Calculated properties

| Compound | Case | Method | Si-O Wiberg bond order (bond to the leaving group) | net atomic charge of the silicon centre from intrinsic atomic orbitals [e] | IAO charge on the leaving O [e] |
|---|---|---|---|---|---|
| first intermediate in the aqueous cleavage of the Si-O bond of SiF3-OSO2OH (a cluster model of SiO2 in sulfuric acid) by HF2⁻ | 3 further explicit waters, etchant at 1 mol/L, associative path; at this point: adduct | ωB97M-V/SMD//B3LYP-D4 | 0.62 | 2.06 | -0.95 |